First-principles data

According to PBEsol, K3RbGe2As4 (space group Cm) (-2% uniaxial deformation along [100]) (remark: doubtful) has a mean electronic relative permittivity of 7.222 and a long-wavelength refractive index (mean over directions) of 2.687.

According to r2SCAN+D3(BJ), TaTiZn4 (space group Pmmm) has a volume of 14.7 Å³/atom.

At the r²SCAN level, YTiCu2 (space group P4/mmm) (constrained to the YTiRu2 lattice) shows a Drude plasma energy (along c) of 3.302 eV, a resistivity times mean free path, ρλ (mean over directions) of 11.79 10⁻¹⁶ Ω m², a resistivity times mean free path, ρλ (in the basal plane) of 10.73 10⁻¹⁶ Ω m² and a resistivity times mean free path, ρλ (along c) of 14.69 10⁻¹⁶ Ω m².

According to HSE06, Na3TaSeS3 (space group Cm) has an energy of formation of -1.20 eV/atom.